Simulation summary

We ran B2GP-PLYP-D3(BJ)//ωB97X-D3(BJ) on the gas-phase dissociation Zr(MeCp)2Me(OMe) → Zr(MeCp)2(OMe) + CH3 (remark: not checked against measurements) and found that its BDE(0 K) is 2.53 eV. We ran ωB97M-V//ωB97X-D3(BJ) on the gas-phase dissociation AlCl2(NEt2) → AlCl2 + NEt2 (remark: not checked against measurements) and found that its BDE(0 K) is 4.01 eV. When the gas-phase dissociation Rh(acac) → Rh + acac (acac: acetylacetonato) is calculated with B2GP-PLYP-D3(BJ)//ωB97X-D3(BJ) (remark: not checked against measurements; a ground state's spin is unsure; an atom's spin-orbit lowering may be too small), the BDE(0 K) is 3.32 eV. We ran B2GP-PLYP-D3(BJ)//ωB97X-D3(BJ) on the gas-phase dissociation AlMe(OH)2 → Al(OH)2 + CH3 (remark: not checked against measurements) and found that its BDE(0 K) is 3.52 eV. When the gas-phase dissociation Ru(CO)2(CNMe) → Ru(CO)2 + CNMe (CNMe: methyl isocyanide) is calculated with CCSD(T)//ωB97X-D3(BJ) (remark: not checked against measurements), the BDE(0 K) is 1.89 eV. When cleavage of the W(CO)2–NH3 bond in gas-phase W(CO)2(NH3) is calculated with r2SCAN-D4//ωB97X-D3(BJ) (remark: not checked against measurements), the BDE(0 K) is 1.46 eV. When the gas-phase dissociation PH(NMe2) → P(NMe2) + H is calculated with PBE0-D3(BJ)//ωB97X-D3(BJ) (remark: not checked against measurements), the BDE(0 K) is 3.13 eV. We ran CCSD(T)//ωB97X-D3(BJ) on AlF3(C2H4) → AlF2(C2H4) + F (gas phase) (remark: not checked against measurements) and found that its BDE(0 K) is 6.37 eV.